Calculated properties

compound & symmetry & system & method & remark & result \\
\hline
stepped silicon (001)-(2×1) surface, nonrebonded SB edge structure, all other surface sites capped by H & - & reaction SiH2CH3* + H* → SiH2* + CH4(g) (elimination from an adsorbed fragment; the group's CH3 leaves with the other site's H) at two neighbouring atoms of a step's edge (Si-SiH2CH3 and Si-H), surface cell area 4.73 nm² & RPBE//r2SCAN+rVV10 & not checked against measurements; the path's product lies well above the lowest & reaction energy ΔE$_r$ to the isolated products 1.73 eV; reaction energy to the adsorbed products, before desorption 1.80 eV; energy of desorption of the gaseous product -0.07 eV \\
SiC & F$\bar{4}$3m & substitutional Te on the Si sublattice at an anti-phase boundary on (110), translated along the interface relative to the ideal geometry, total charge 0 & r²SCAN & the charge may not stay on the guest & shortest interatomic distance from Te at the site adjacent to the fault plane (closest site) 2.04 Å; d$_{NN}$(Te) far from the fault 2.077 Å; relaxation volume far from the fault 9.7 Å3 \\
interstitial Zn atom in a-SiC:H with 42% H & - & in the 0 charge state, mean over the most stable site of each cell & r²SCAN & not checked against measurements; the glass is a bond-switching model & solution energy referenced to bulk Zn 1.25 eV; incorporation energy relative to an isolated Zn atom -0.22 eV \\
Ba–Au pair (neutral atoms, isolated) & - & lowest electronic state found, unrestricted calculation & scalar-relativistic r2SCAN & - & ⟨S²⟩ at 1.5 Å 0.76; ⟨S²⟩ at 1.6 Å 0.76; ⟨S²⟩ at 1.8 Å 0.76; ⟨S²⟩ at 2 Å 0.75; ⟨S²⟩ at 2.2 Å 0.75; ⟨S²⟩ at 2.4 Å 0.75 \\